First-principles data

Sn(NH3)2Br2 in C2, No. 5
functional: r2SCAN+rVV10
density: 3.16 g/cm³
energy above competing phases: 11 meV/atom
cohesive energy: 3.28 eV/atom

Mg6Ga2Ge in P-62m, No. 189
functional: r2SCAN
volume: 20 Å³ per atom